Calculated properties

Ni2BrCl3 (P1), P1 order with 36% unlike pairs / DFT (LDA) (remark: doubtful: it includes the strain energy of another functional's geometry) / relative energy taking the P1 atomic ordering with 50% unlike-species pairs as zero 0.494 meV atom⁻¹
Sn₅S₇ (P3̄m1) / rev-vdW-DF2 / formation energy -0.50 eV per atom
Ag₄PbCaGe₂S₈ (P222) / DFT-HSE06 / atomic volume 22.5 Å³/atom
C₄H₅BrN₂O (P1̄), at 1 GPa / rVV10 / calculated minimum direct band gap 3.518 eV
Ni8Zr5Ti3 (I4/mmm), +1.5% shear strain between [100] and [001] / DFT-r2SCAN / near-Fermi-level density of states (DOS, window half-width ≈ 0.4 eV) 1.062 states/eV per atom / strain-induced change in total energy 0.297 meV atom⁻¹ / shear stress σs 0.422 GPa
Ru₉Hf₂Sc (R3̄m) / DFT-r2SCAN / atomic volume 16.1 Å³/atom
CrLaO₄ (I4₁/a) / DFT-PBEsol / near-Fermi-level density of states (DOS, window half-width ≈ 0.4 eV) 0.394 states/eV per atom / spin polarization near EF 96.00 % / largest local magnetic moment (spin contribution) 0.732 Bohr magnetons
ordered Cd₀.₇₅Hg₀.₂₅S₀.₅Te₀.₅ (Pm) / DFT-PBEsol / atomic volume 29.4 Å³/atom